First-principles data

SbInSe2Te (space group R3m, rhombohedral) by PBE+D3(BJ) (remark: doubtful) → cell parameter along the c axis 28.02 angstrom